First-principles data

P4 Pb3 Ta1 Zn1 in P-43m, cubic, at 8 GPa
functional: WC
density of states within about 0.2 eV of the Fermi level: 0.483 states/eV per atom

O3 Ti1 V1 in Pm-3m, cubic, at 4 GPa
functional: PBEsol
density of states within about 0.2 eV of the Fermi level: 0.770 states/eV per atom
spin polarisation near the Fermi level: 99.09 %
largest spin moment on one atom: 2.646 μB

B2 TiCu in Pm-3m, cubic
functional: PBEsol
density of states within about 0.2 eV of the Fermi level: 0.897 states/eV per atom
mean Fermi velocity: 2.848 10⁵ m/s
spin polarisation near the Fermi level: 0.69 %
largest spin moment on one atom: 0.580 μB
energy relative to the P-6m2 structure: -147.8 meV/atom

C1 Ge1 Si2 in P-4m2, tetragonal
functional: LDA
density of states within about 0.2 eV of the Fermi level: 0.202 states/eV per atom

Cu1 Ge1 O4 Zn2 in R3m, rhombohedral
functional: LDA
density of states within about 0.2 eV of the Fermi level: 0.353 states/eV per atom

I2 Mo1 P2 W1 in P-6m2, hexagonal
functional: LDA
density of states within about 0.2 eV of the Fermi level: 0.664 states/eV per atom

Rh1 Ru1 in P3m1, trigonal, on the lattice of RuCo
functional: PBE
density of states within about 0.2 eV of the Fermi level: 0.870 states/eV per atom

Ag2 Rb1 Sb1 Te4 in I-42m, tetragonal
functional: LDA
remark: doubtful
density of states within about 0.2 eV of the Fermi level: 0.174 states/eV per atom